When an In atom (with a share of the trapped electrons; neighbours O at 2.06, 2.22, 2.23, 2.29 and 2.53 Å; nearest metal In at 2.82 Å; 2.01 Å from the defect) at an O vacancy (charge 0; the missing O was bonded to 3 In and 1 Ga; nearest metals In at 1.9 Å, In at 2.0 Å, In at 2.5 Å, Ga at 2.5 Å and Ga at 2.9 Å) in amorphous InGaZnO4 is calculated with DFT (r2SCAN) (remark: a learned potential made the glass), the change in s-orbital occupation in the atomic sphere relative to the same atom in the defect-free structure is 0.06.
When gaseous CoO(OH)2 (name: dihydroxooxocobalt) is calculated with r²SCAN-D4//ωB97X-D3(BJ) (remark: not checked against measurements; the double hybrid and the other functionals disagree), the vertical ionization potential is 10.15 eV.
We ran transition-state theory on ωB97M-V//r²SCAN+rVV10 on the etch step (*O)2Si(OH)2 + HBr(g) → (*O)2SiBr(OH) + H2O(g) (HBr replacing OH) on hydroxylated α-quartz SiO2(0001) with 9.7 geminal silanols per nm² (1.44 nm² surface cell) (remark: r2SCAN+rVV10 missed its lab check on barriers) and found that its log10 of the rate per vacant site in s⁻¹ for barrier crossing from the gas phase, 1 Torr and 25 °C is -13.3, its log10 of the rate per vacant site in s⁻¹ for barrier crossing from the gas phase, 1 Torr and 250 °C is -6.7, its log10 of the rate per vacant site in s⁻¹ for barrier crossing from the gas phase, 1 Torr and 600 °C is -3.1, its log10 of the unimolecular rate constant in s⁻¹ at 25 °C, adsorbed state to transition state is -7.4 and its log10 of the unimolecular rate constant in s⁻¹ at 250 °C, adsorbed state to transition state is 0.7.
We ran DFT (r2SCAN) on a Zn atom (bonded to 4 O; 2.49 Å from the defect) at interstitial H (charge -1; as H on metal; nearest metals Ga at 1.9 Å, In at 2.0 Å, Zn at 2.5 Å, In at 3.0 Å and In at 3.1 Å) in In-Ga-Zn oxide (amorphous, 2:1:1 metal atomic ratio) (remark: such values missed their lab check; a learned potential made the glass; usually not the lowest form at this charge) and found that its C_Q(⁶⁷Zn) is 30.9 MHz and its quadrupole asymmetry parameter η is 0.44.
We ran rev-vdW-DF2 on r²SCAN+rVV10 geometries on one W atom on free-standing pristine monolayer 1T-TiS2 (remark: not checked against measurements; a trap on the path costs more to leave; assumes that the spin changes freely) and found that its through-sheet diffusion barrier from where the atom lands is 0.65 eV.
We ran r²SCAN on r²SCAN+rVV10 geometries on a C atom (in CH3; bonded to 3 H, and to 3 Cu of the surface) of reacted (3-dimethylaminopropyl)dimethylindium (split into C6H15InN (on Cu) and CH3 (on Cu)) on pristine copper (111) substrate (areal coverage of 1.14 per square nanometer) (remark: other products may be lower) and found that its C Bader charge (ground state) is -0.40 e, its Bader charge on C in the core-hole state, including the charge of the hole is -1.21 e and its adsorbate's uptake of Bader electrons in response to core ionisation (overstates the charge transfer) is 0.68.
We ran r²SCAN+rVV10 on the removal of one surface atom as SiHCl2(g) on 4H-SiC(0001), with one H on each top Si atom, after adsorbing 4.1 HCl per nm² (0.98 nm² surface cell) (remark: not checked against measurements; a rebuilt layer, which a real surface needn't reach; an upper bound; on the hexagonally stacked one of this polytype's two terraces) and found that its lowest removal energy found among the sites, with any ligands supplied by the surface is 3.82 eV.
We ran RPBE//rev-vdW-DF2 on the reaction BH2N(CH3)2* → N(CH3)2* + BH2* on W(110) (remark: not checked against measurements) and found that its reaction energy with each species adsorbed separately is 0.38 eV.